[optB88-vdW//rev-vdW-DF2] the reaction Rh(CH2CHCH2)(CO)2* → Rh(CH2CHCH2)(CO)* + CO* on Rh(211) precovered with 7.5 NH per nm², 1.07 nm² cell (remark: the same calculation in rev-vdW-DF2 missed its lab check on clean surfaces' barriers; the layer rearranges into a higher form than its reference, and a lower one may exist; an earlier saddle may be higher): E_a from the adsorbed reactant = 0.12 eV, E_TS relative to the gas-phase reactant = -2.03 eV, E_TS(covered) − E_TS(clean), both relative to the gas phase = 2.08 eV
[optB88-vdW//rev-vdW-DF2] the reaction Al(N(CH3)2)(hfac)* → Al(N(CH3)2)* + hfac* on Al/Cu-terminated θ-CuAl2(101), hfac: hexafluoroacetylacetonate (remark: the same calculation in rev-vdW-DF2 missed its lab check; the surface itself rearranges; a much lower path may exist; DFT didn't follow the whole path): E_a from the adsorbed reactant = 1.74 eV
[optB88-vdW//rev-vdW-DF2] elementary step SiBrCH3* → CH3* + SiBr* over Si/Ti-terminated C54-TiSi2(131) with lattice axes ordered a < b < c (remark: the same calculation in rev-vdW-DF2 missed its lab check; the saddle has no imaginary mode on a rigid slab; the barrier may be too low, as DFT didn't follow the whole path): E_a from the adsorbed reactant = 1.28 eV
[rev-vdW-DF2] reaction AlH3(N(CH3)3)* → AlH3* + N(CH3)3* on Al/Ni-terminated NiAl(110) precovered with 0.6 iPr-amd per nm², 1.64 nm² cell, iPr-amd: N,N'-diisopropylacetamidinate (remark: this method missed its lab check on clean surfaces' barriers; only an estimate, as no saddle converged): E_a from the adsorbed reactant = 0.66 eV, E_TS relative to the gas-phase reactant = -1.24 eV
[RPBE//rev-vdW-DF2] reaction MoO2(acac)2* → MoO2(CH3C(O)CC(CH3)O)(acac)* + H* on Mo(110) precovered with 1.7 acac per nm², 1.75 nm² cell, acac: acetylacetonate (remark: the barrier may be too high, as the path starts above the reactants' lowest state; the layer rearranges into a higher form than its reference, and a lower one may exist; the search may have missed a lower arrangement of the layer): E_a from the adsorbed reactant = 0.97 eV, E_TS relative to the gas-phase reactant = -0.24 eV, E_TS(covered) − E_TS(clean), both relative to the gas phase = 1.80 eV
[rev-vdW-DF2] reaction Hf(NH2)(Cp)* → Hf(NH2)* + (Cp)* on Hf/N-terminated HfN(100) (remark: this method missed its lab check; the saddle has no imaginary mode on a rigid slab; close to its periodic image, so may depend on the cell's size; DFT didn't follow the whole path): E_a from the adsorbed reactant = 1.81 eV
[RPBE//rev-vdW-DF2] the reaction Ru(dmpd)2* → Ru(dmpd)* + dmpd* on Ru(0001) precovered with 1.3 dmpd per nm², 1.59 nm² cell, dmpd: 2,4-dimethylpentadienyl (remark: the saddle is mainly another motion than the bond's breaking; the reactant is unbound in this method, so this means little): E_a from the adsorbed reactant = 1.45 eV
[rev-vdW-DF2] the reaction cyclo[C(O)CCHCHCCCH2CH2]* → CHCHCC(O)CH2CH2CC* on Ir(100) (remark: this method missed its lab check): E_a from the adsorbed reactant = 0.89 eV
[rev-vdW-DF2] elementary step SiH3Cl* → SiH2Cl* + H* on CoSi2(111) (Si termination) with acac pre-adsorbed at 3.4 per nm², 1.49 nm² cell, acac: acetylacetonate (remark: this method missed its lab check on clean surfaces' barriers; the layer has a lower arrangement that the search missed; a lower path, on which other bonds change too, may exist; a lower path may have been missed; DFT didn't follow the whole path): E_a from the adsorbed reactant = 1.20 eV, E_TS relative to the gas-phase reactant = 0.97 eV
[optB88-vdW//rev-vdW-DF2] Pt(CH3)(CO)2* fragmentation step giving Pt(CO)2* + CH3* on an Pt(111) slab (remark: the same calculation in rev-vdW-DF2 missed its lab check; a ligand is bound by another atom than usual; the barrier may be too low, as DFT didn't follow the whole path; an earlier saddle may be higher): E_a from the adsorbed reactant = 0.43 eV
[RPBE//rev-vdW-DF2] the reaction TaCp(NH)* → TaCpN* + H* on N-terminated ε-TaN(10-11) (remark: the barrier may be too low, as DFT didn't follow the whole path): E_a from the adsorbed reactant = 0.69 eV
[optB88-vdW//rev-vdW-DF2] Ti(C6H6)2(NH3)(a) → Ti(C6H6)2(a) + NH3(a), TiN(100), N/Ti termination (remark: the same calculation in rev-vdW-DF2 missed its lab check): E_a from the adsorbed reactant = 0.17 eV